- Lu3AlTe6 (R-3): LAK (remark: doubtful: it includes the strain energy of another functional's geometry) energy of formation -1.08 eV/atom
- AlGaTe3 (Pmm2): LDA (remark: doubtful: it includes the strain energy of another functional's geometry) energy of formation -0.29 eV/atom
- BaCa2Hg4 (Immm): r2SCAN+SOC (remark: doubtful: it includes the strain energy of another functional's geometry) energy of formation -0.64 eV/atom
- Pd3Si4 (R-3m): r2SCAN energy of formation -0.29 eV/atom